DFT results

Crystal, Case, Functional, Remark, net spin within the atom's Voronoi cell [electrons]
Si, "Y_Si, charge 0, spin 1/2, about C1 symmetry, nucleus: Y with 6 Si at 2.70 to 3.31 Å, part of the defect, 2.8 Å from the atom with the most spin", DD-PBE0 on HSE06 geometries, sensitive to the k-mesh, 0.051